Within PBEsol, ordered Ga₀.₄Al₀.₆As [R3m] is found to have a transverse speed of sound in a polycrystal of 3.071 km/s and an elastic Debye temperature of 358.5 K.
MnPt₂Fe₃ [P4/mmm] was studied in WC (remark: doubtful: it includes the strain energy of another functional's geometry), where its formation energy equals 0.0 eV/atom.
Within PBE, LaBiAl2O6 [R32] is found to have a lowest optical phonon at the zone centre (negative if imaginary) of -87.64 cm⁻¹.
SnSi3 [R3m] (+4.5% biaxial strain in the (0001) plane) was studied in PBEsol, where its lattice constant a equals 4.216 Å, its lattice constant c equals 19.48 Å, its density equals 3.370 g/cm³, its mean distance to the nearest neighbour equals 2.451 Å, its shortest distance from Si to its first shell of neighbours equals 2.347 Å and its longest distance from Si to its first shell of neighbours equals 2.606 Å.
An ultrathin sheet of SbI₃ (+0.8% biaxial strain in its plane) was studied in HSE06@PBE, where its ionization potential equals 6.6 eV.
Within PBE0, SnZnCu₂S₃Se [C2] is found to have a theoretical band gap of 1.9 eV.
MgFeCo₂ [P4/mmm] was studied in MACE-MPA-0 (machine-learned potential) (remark: without LO-TO splitting), where its highest zone-center phonon equals 286 cm-1.
SnHgSeTe [Pmm2] (+4.5% uniaxial strain along [010]) was studied in PET-OMat-S (machine-learned potential), where its energy relative to the unstrained cell equals 11.27 meV/atom and its uniaxial stress, positive in tension equals 2.559 GPa.
Within PET-OMat-S (machine-learned potential), NbHf₄N₅ [I4/mmm] is found to have a formation energy of -1.6 eV/atom.
Pd₃YN₂I₂ [Cc] (-4.5% biaxial strain in the (001) plane) was studied in r²SCAN, where its theoretical band gap equals 0.0 eV.
NbVO₄ [Cmmm] (spins alternating (001) planes) was studied in PBEsol, where its magnetic moment equals 0.0 μB/atom.
Within PBE, ordered AlAs₀.₅Sb₀.₅ [R3m] (-1.6% biaxial strain in the (0001) plane) is found to have an electron effective mass of 0.10 m_e.